First-principles data

[DFT-PBE] ScZnAlO₄ (R3m), (112̄0) face, 6.4 Å slab: ionization potential = 6.02 eV